Computed values

## HfZrO4 [Pc, #7], Y_Zr–Va_O pair, O site, CN = 1 Hf + 2 Zr, ⟨d⟩ = 2.11 Å, M = 1 μB (q = 0) and 0 μB (q = -1), metastable geometry for q = -1
DD-r2SCAN results
remark: the pair isn't bound at some charges; such values missed their lab check
vertical emission energy for recombination of a conduction band electron with the defect in charge state 0: 0.58 eV
vertical photoionization energy for electron emission from charge state -1: 2.39 eV

## amorphous Ga-Zn mixed oxide with a molar Ga-to-Zn ratio of 2:1, Zn atom (bonded to 4 O at 1.94 to 2.08 Å), non-defective cell, melt-quench realization 3
r2SCAN results
remark: such values missed their lab check; a learned potential made the glass
⁶⁷Zn quadrupole coupling C_Q (eQV_zz/h): 12.6 MHz
asymmetry parameter η of the electric field gradient tensor: 0.77